First-principles data

[r²SCAN+rVV10] Pca2₁ ZrO2 with 12.5% Ga on cation sites, compensated by vacancies on 3.12% of O sites, (111) layer under equibiaxial strain of +2%, one Zr28Ga4O62 special quasi-random cell, domain-wall-free switching through Pbcm with oxygen displaced across the cation layers (remark: this method missed its lab check; the polar phase is strongly distorted; includes an atom's hop to another site; real films switch at far lower fields): forward-switching intrinsic Ec, from the steepest gradient of the energy–polarization path = 13.1 MV/cm, backward-switching intrinsic Ec, from the steepest gradient of the energy–polarization path = 10.3 MV/cm